A defect pair of germanium at the silicon position and a hydrogen interstitial defect in alpha-quartz SiO<sub>2</sub> (charge -1, C1 symmetry, atom: the defect's H, with 1 O as neighbours) was studied in r2SCAN (remark: the structure may be metastable in r2SCAN), where its single-atom (Einstein) wavenumber (stiffest axis, with all other atoms held) equals 3199 cm-1, its single-atom (Einstein) wavenumber (middle axis, with all other atoms held) equals 958 cm-1 and its single-atom (Einstein) wavenumber (softest axis, with all other atoms held) equals 764 cm-1.